[HSE06@PBE] rhombohedral C1 Ca2 O6 Si1 in R32, no. 155: calculated lowest direct band-gap energy E_dir = 5.827 eV
[HSE06@PBE] Bi1 Sb3 Se4 Te2, free-standing 2D crystal, isotropic in-plane strain of -1.6%: calculated lowest direct band-gap energy E_dir = 1.655 eV
[HSE06@PBE] tetragonal BaO₂: calculated lowest direct band-gap energy E_dir = 3.947 eV
[GLLB-SC] ScInSe3, sheet: calculated lowest direct band-gap energy E_dir = 1.678 eV
[PBE0] rhombohedral Lu1 O3 Sc1 in R3m, no. 160: calculated lowest direct band-gap energy E_dir = 5.998 eV
[r²SCAN+rVV10] 2H-WTe₂: calculated lowest direct band-gap energy E_dir = 1.075 eV
[PBEsol] monoclinic Cd1 F8 Mg3 in C2/m, no. 12: calculated lowest direct band-gap energy E_dir = 5.170 eV
[HSE06@PBE] monoclinic C8 Si7 Sn1 in Cm, no. 8, +1.5% [001]/[010] shear strain: calculated lowest direct band-gap energy E_dir = 2.617 eV